{"compound": "amorphous phase of In-Ga-Zn-O with 1:3:6 cation stoichiometry", "system": "Zn atom (neighbours O at 1.97, 2.00, 2.03 and 2.08 Å; nearest metal Ga at 3.02 Å; 4.73 Å from the defect) at an O vacancy (charge +1; the missing O was bonded to 1 Ga and 3 Zn; nearest metals Zn at 1.7 Å, Zn at 1.9 Å, Zn at 2.2 Å, Zn at 2.9 Å and Ga at 2.9 Å)", "method": "LAK on r²SCAN geometries", "remark": "a learned potential made the glass; this form is never the stable one in HSE06", "site-projected s spin magnetisation (PAW sphere) [electrons]": 0.002, "p-electron spin moment of the atom within its PAW sphere [electrons]": 0.001, "d spin density integrated over the atom's PAW sphere [electrons]": 0.001}
{"compound": "AbA CbC configuration of the heterobilayer formed by H-WSTe (bottom-up atomic sequence S/W/Te) over MoSe2", "system": "stacking order: bottom → top, anions: uppercase, in-plane lattices: strained to match", "method": "HSE06 on r²SCAN+rVV10 geometries", "remark": "not checked against measurements", "zone-center VBM energy with the top-side vacuum level set to zero [eV]": -4.011, "layer-projected weight of the valence band maximum (VBM) on layer 1 from the bottom [%]": 52, "layer-projected weight of the valence band maximum (VBM) on layer 2 from the bottom [%]": 48, "E_CBM at wave vector 0.56 × ΓK w.r.t. the vacuum above the top surface [eV]": -2.860, "contribution of layer 1 from the bottom to the conduction band minimum [%]": 4, "contribution of layer 2 from the bottom to the conduction band minimum [%]": 96}
{"compound": "amorphous phase of In-Ga-Zn-O with 3:1:2 cation stoichiometry", "system": "Ga atom (bonded to 4 O; 3.51 Å from the defect) at an O vacancy holding one H (charge +1; as H on metal; the missing O was bonded to 1 In and 3 Zn; nearest metals Zn at 2.0 Å, In at 2.1 Å, Zn at 2.4 Å, Zn at 2.5 Å and Zn at 3.4 Å)", "method": "r2SCAN meta-GGA", "remark": "not checked against measurements; a learned potential made the glass; without the cell's charged background, about 0.2 eV higher per unit of positive charge; with the core hole its sign may differ", "Ga 1s BE shift (initial state only) vs. mean Ga BE of the defect-free film [eV]": -0.25, "ΔEB(Ga 1s, initial state) with respect to the same site in the defect-free cell [eV]": 0.06}
{"compound": "amorphous phase of In-Ga-Zn-O with 2:1:1 cation stoichiometry", "system": "O atom (bonded to 2 In, 1 Ga and 1 Zn; to 1 In, 1 Ga and 1 Zn without the defect; 3.18 Å from the defect) at an O vacancy (charge 0; the missing O was bonded to 2 In and 2 Zn; nearest metals Zn at 1.6 Å, Zn at 1.9 Å, In at 2.1 Å, In at 2.5 Å and Ga at 3.4 Å)", "method": "r2SCAN meta-GGA", "remark": "not checked against measurements; a learned potential made the glass; with the core hole its sign may differ", "O 1s BE shift (initial state only) vs. mean O BE of the defect-free film [eV]": 0.14, "ΔEB(O 1s, initial state) with respect to the same site in the defect-free cell [eV]": 0.07}
{"compound": "H-terminated GaN(0001) apart from the reaction site", "system": "reaction OH* + H* → O* + H2(g) (elimination from an adsorbed fragment; the group's H leaves with the other site's H) at two neighbouring top atoms (Ga-OH and Ga-H), fractional H surface coverage 0.75, slab supercell with 1.05 nm² surface area per side", "method": "transition-state theory on HSE06-D3(BJ)//r²SCAN+rVV10", "remark": "not checked against measurements; the surface rearranged as it relaxed", "log10 of the rate constant in s⁻¹ at 700 °C": 4.4, "log10 of the rate constant in s⁻¹ at 900 °C": 5.7, "log10 of the rate constant in s⁻¹ at 1100 °C": 6.6}
{"compound": "Si0.5Ge0.5(100)-(2×1):H with one H per dimer atom", "system": "N atom (in C6H18HfN3; bonded to 2 C and Hf; one of 3 alike) of the adsorbed product of the step Si-H* + Hf(NMe2)4 → Si-Hf(NMe2)3* + HNMe2, at a coverage of 0.82/nm²", "method": "r²SCAN+rVV10", "remark": "one random arrangement of the alloy; the product may have lower forms", "min. N-C bond distance [Å]": 1.44, "maximum N–C bond length [Å]": 1.45, "interatomic distance between bonded N and Hf atoms [Å]": 2.00, "height h above the top non-H atom of the adsorbate-free slab [Å]": 3.1}
{"compound": "m-zirconium(IV) oxide", "system": "nearest-neighbor V_O–Cl_O pair, charge -2, spin 1/2, on the O site with 4 Zr at a mean 2.21 Å and the O site with 3 Zr at a mean 2.09 Å, about C1 symmetry, nucleus: Zr with 6 O at 2.10 to 2.30 Å, with the most spin", "method": "HSE06 hybrid DFT", "remark": "hardly checked against measurements for such a metal; much of the isotropic part may be the PAW potential's error; the isotropic part is numerically unsure by about 3 MHz; the orbital term is left out, and may be large; the isotropic part lacks core polarization", "zirconium-91 principal hyperfine coupling (smallest in magnitude) [MHz]": 18.2, "zirconium-91 principal hyperfine coupling (intermediate in magnitude) [MHz]": 24.6, "⁹¹Zr hyperfine interaction tensor eigenvalue of greatest magnitude [MHz]": 41.3}
{"compound": "isolated neutral Al–Se diatomic system", "system": "lowest potential curve found, separated-atom asymptote set to zero", "method": "scalar-relativistic r²SCAN", "remark": "not checked against measurements", "energy relative to the separated atoms at R = 0.5 Å [eV]": 900.2, "energy relative to the separated atoms at R = 0.7 Å [eV]": 300.0, "energy relative to the separated atoms at R = 0.8 Å [eV]": 180.2, "energy relative to the separated atoms at R = 0.9 Å [eV]": 113.8, "energy relative to the separated atoms at R = 1 Å [eV]": 74.65, "energy relative to the separated atoms at R = 1.1 Å [eV]": 49.88}
{"compound": "cassiterite (tin(IV) oxide)", "system": "nearest-neighbor V_O–Al_Sn pair, ground-state configuration in each charge state", "method": "HSE06 hybrid DFT", "remark": "not checked against measurements", "ΔEf (q = +1, EF = E_VBM) at a hydrostatic volume change ΔV/V0 = -1.5% [meV]": -132, "ΔEf (q = +1, EF = E_VBM) at a hydrostatic volume change ΔV/V0 = +1.5% [meV]": 112, "change in defect formation energy at -2% biaxial strain in the (001) plane for charge state +1, with the Fermi level at the VBM [meV]": -258, "change in defect formation energy at +2% biaxial strain in the (001) plane for charge state +1, with the Fermi level at the VBM [meV]": 143, "change in defect formation energy at -1% strain under uniaxial stress along [100] for charge state +1, most favorable orientation, Fermi level at the VBM [meV]": -25, "change in defect formation energy at +1% strain under uniaxial stress along [100] for charge state +1, most favorable orientation, Fermi level at the VBM [meV]": 16}
{"compound": "gas-phase dissociation GeMeEt → GeEt + CH3", "method": "ωB97M-V//ωB97X-D3(BJ)", "remark": "not checked against measurements", "bond dissociation energy (BDE) at 0 K [eV]": 2.74}
{"compound": "iridium (Ir)", "space_group": "Fm-3m, No. 225", "system": "freestanding 3 nm thick membrane with (110) surface orientation, made, d = 22 ML, current parallel to [001], T = 300 K", "method": "RPBE on rescaled r²SCAN geometries", "remark": "not checked against measurements", "ballistic-limit G/W (chemical potential shift Δμ = -0.2 eV) [G₀/nm]": 46.5, "ballistic-limit G/W (chemical potential shift Δμ = -0.1 eV) [G₀/nm]": 49.4, "ballistic-limit G/W (chemical potential shift Δμ = +0.1 eV) [G₀/nm]": 51.6, "ballistic-limit G/W (chemical potential shift Δμ = +0.2 eV) [G₀/nm]": 53.3}
{"compound": "sinoite (disilicon dinitride oxide)", "system": "Co_i", "method": "HSE06 hybrid DFT", "minimum Co–O interatomic distance in charge state +2 [Å]": 2.11, "minimum Co–O interatomic distance in charge state +1 [Å]": 2.13, "minimum Co–N interatomic distance in charge state -1 [Å]": 2.05, "minimum Co–N interatomic distance in charge state -2 [Å]": 1.97, "minimum Co–N interatomic distance in charge state -3 [Å]": 1.96}
{"compound": "MeCHO adsorbed on amorphous SiO2 with 2.1 OSiMe3 and 2.1 OH per nm²", "system": "molecular adsorbate, areal density 0.69 nm⁻²", "method": "r²SCAN+rVV10", "remark": "distant slab atoms move, so it may depend on the cell's size; one small patch, and a learned potential made the glass; the surface is metastable, as it has a lower form; at best metastable, as a reacted form is lower in r2SCAN+rVV10", "net charge of the adsorbed species by Bader partitioning [e]": 0.03, "adsorbate-induced shift of the vacuum level [eV]": -0.46}
{"compound": "Sb in place of one Al atom 2.3 Å below the Al-terminated θ-CuAl2(001) surface", "method": "rev-vdW-DF2", "remark": "this method missed its lab check on pure metals", "substitutional impurity formation energy (μ_Sb set by gaseous SbH3 minus 3/2 H2, μ_Al by bulk solid Al) [eV]": -0.51, "energy change on moving the impurity to this site from an equivalent site 4.7 Å below the surface [eV]": 0.04}
{"compound": "interstitial O in amorphous In-Zn oxide (In:Zn = 5:1)", "system": "at a site where it rests at charge 0 as a peroxide ion, with O bonded to In at 2.24 Å, In at 2.26 Å, In at 2.48 Å, and O bonded to Zn at 1.99 Å, In at 2.16 Å, In at 2.47 Å", "method": "HSE06 (relaxed in HSE06)", "remark": "a learned potential made the glass; not checked against measurements, and a related check on crystals missed; one site in one model", "(0/2-) charge transition level above the VBM [eV]": 1.34}
{"compound": "wurtzite GaN alloyed with Be and Si at 12.5% and 12.5% of the cation sites, respectively", "system": "fully relaxed, single Ga36Be6Si6N48 SQS, single domain", "method": "r²SCAN+rVV10", "remark": "this method missed its lab check", "33 component of the piezoelectric strain tensor d [pm/V]": 1.9, "31 component of the piezoelectric strain tensor d [pm/V]": -1.1, "15 component of the piezoelectric strain tensor d [pm/V]": -2.4, "thin-film piezoelectric coefficient d33,f along c, substrate-clamped [pm/V]": 1.36}
{"compound": "elementary step TiI4* + AlI2* → AlI3* + TiI3* on the Al-terminated (110) surface of γ-TiAl", "method": "rev-vdW-DF2", "remark": "this method missed its lab check; an adsorbed state has a lower form, perhaps behind a barrier; the path may rise further; a lower minimum lies just before the saddle; only an estimate, as no saddle converged; a reactant or product has no intact minimum; further bonds break past the saddle", "ΔE‡ from the separately adsorbed reactants [eV]": 0.01}
{"compound": "SiMe3F adsorbed on amorphous Al2O3 with 7.2 OH per nm²", "system": "molecular adsorbate, areal density 0.90 nm⁻²", "method": "ωB97M-V//r²SCAN+rVV10", "remark": "not checked against measurements; one small patch, and a learned potential made the glass; the surface is metastable, as it has a lower form", "ΔE_ads (negative means binding) [eV]": -0.87}
{"compound": "stepped 4H-SiC(000-1) surface with bilayer steps, H-terminated except at the reaction site", "system": "reaction SiH4(g) → SiH3* + H* (dissociative adsorption; SiH3 goes to the Si atom and H to the C atom) at an atom of a step's edge and the lower terrace's nearest (bare Si and bare C), 2.62 nm² supercell", "method": "HSE06-D3(BJ)//r²SCAN+rVV10", "remark": "not checked against measurements", "adsorption energy prior to reaction, negative for binding [eV]": -0.36, "reaction energy relative to the separated reactants [eV]": -3.78}
{"compound": "gallium monoarsenide (GaAs)", "space_group": "F-43m, No. 216", "system": "substitutional Te on the As site at the (111) extrinsic stacking fault, q = +1, with respect to the same defect in the bulk on the polar fault's low-energy side", "method": "r²SCAN (VASP)", "remark": "not checked against measurements; uncertain by about 0.005 eV from the potential step across the fault", "E_seg (cubic stacking, 1.2 Å from the fault midplane toward the cation face) [eV]": -0.015, "site energy at 2.0 Å from the fault center toward the anion face (hexagonal stacking) [eV]": -0.035, "E_seg (hexagonal stacking, 4.5 Å from the fault midplane toward the cation face) [eV]": -0.035, "site energy at 5.3 Å from the fault center toward the anion face (cubic stacking) [eV]": -0.012, "site energy at 8.6 Å from the fault center toward the anion face (cubic stacking) [eV]": 0.003}
{"compound": "the aqueous cleavage of the Si-O bond of Si(CH3)3-OSiH3 (a cluster model of a low-k organosilicate) by acetic acid", "system": "3 further explicit waters, etchant at 1 mol/L, an alternative to the lowest path found, direct path with no adduct", "method": "r²SCAN-D4/SMD//B3LYP-D4", "remark": "this method missed its lab check", "Gibbs energy of activation at 25 °C taken as the largest increase from the reactants or any preceding minimum [kJ/mol]": 113.9}
{"compound": "gas-phase reaction HfH → Hf + H", "method": "ωB97M(2)//PBE0-D3(BJ)", "remark": "not checked against measurements; spin-orbit coupling is treated only roughly", "BDE_298 [kJ/mol]": 242.1}
{"compound": "dissociation step MoO2(NH)Br2(ad) → MoO2Br2(ad) + NH(ad) on β-Mo2N(001) with mixed Mo/N termination", "method": "harmonic transition-state theory on r²SCAN+rVV10//rev-vdW-DF2", "remark": "the same calculation in rev-vdW-DF2 missed its lab check on barriers", "lg(k_fwd/s⁻¹) at 200 °C": -0.9, "lg(k_fwd/s⁻¹) at 300 °C": 1.6, "lg(k_fwd/s⁻¹) at 400 °C": 3.4, "log10(k_rev/s⁻¹) at 300 °C, per site at unit coverages": -9.8}
{"compound": "dissociation of gaseous GaF2(OH) into GaF2 and OH", "method": "PBE0-D3(BJ)//ωB97X-D3(BJ)", "remark": "not checked against measurements", "bond dissociation energy (BDE) at 0 K [eV]": 4.06}